First-principles data

α-cristobalite SiO2 [P41212] was studied in TPSS (remark: doubtful: it includes the strain energy of another functional's geometry), where its total-energy difference E − E_C2/c equals -0.21 meV/atom.